DFT results

AlZrAu₂ (Fm3̄m) was studied in Meep, on r²SCAN, where its wire-grid extinction ratio (ER) at λ = 365 nm equals 28.9 dB and its TM transmittance of the wire-grid polarizer at 365 nm equals 65 %.

Within Meep, on r²SCAN, D019 InNi₃ is found to have a wire-grid extinction ratio (ER) at λ = 365 nm of 18.3 dB and a TM transmittance of the wire-grid polarizer at 365 nm of 63 %.

Zr₄InN₃ (P6₃/mmc) was studied in Meep, on r²SCAN, where its wire-grid extinction ratio (ER) at λ = 365 nm equals 17.9 dB and its TM transmittance of the wire-grid polarizer at 365 nm equals 62 %.

Within Meep, on r²SCAN, GaPt₅Mn₂ (Pbam) is found to have a wire-grid extinction ratio (ER) at λ = 365 nm of 29.6 dB and a TM transmittance of the wire-grid polarizer at 365 nm of 66 %.

Within Meep, on r²SCAN, Al₅Cu₅Sc₂ (P6̄m2) is found to have a wire-grid extinction ratio (ER) at λ = 365 nm of 30.3 dB and a TM transmittance of the wire-grid polarizer at 365 nm of 67 %.

Within Meep, on r²SCAN, MnP-type tungsten phosphide is found to have a wire-grid extinction ratio (ER) at λ = 365 nm of 34.5 dB and a TM transmittance of the wire-grid polarizer at 365 nm of 64 %.

GaZnPS (R3m) was studied in Meep, on r²SCAN with the gap of HSE06, where its wire-grid extinction ratio (ER) at λ = 365 nm equals 3.6 dB and its TM transmittance of the wire-grid polarizer at 365 nm equals 91 %.

Within Meep, on r²SCAN with the gap of HSE06, perovskite TiYO₃ is found to have a wire-grid extinction ratio (ER) at λ = 365 nm of 4.4 dB and a TM transmittance of the wire-grid polarizer at 365 nm of 42 %.

Within Meep, on r²SCAN, Sc4NiAu3 (P4/mmm) is found to have a wire-grid extinction ratio (ER) at λ = 365 nm of 21.9 dB and a TM transmittance of the wire-grid polarizer at 365 nm of 67 %.

Within Meep, on r²SCAN+U with the gap of HSE06, MnBO₃ (C2/c) is found to have a wire-grid extinction ratio (ER) at λ = 365 nm of 9.1 dB and a TM transmittance of the wire-grid polarizer at 365 nm of 77 %.

Within Meep, on r²SCAN, In₃Cu₂La₃ (C2/m) is found to have a wire-grid extinction ratio (ER) at λ = 365 nm of 22.8 dB and a TM transmittance of the wire-grid polarizer at 365 nm of 65 %.

Within Meep, on r²SCAN, double perovskite OsZnBa₂O₆ is found to have a wire-grid extinction ratio (ER) at λ = 365 nm of 11.7 dB and a TM transmittance of the wire-grid polarizer at 365 nm of 74 %.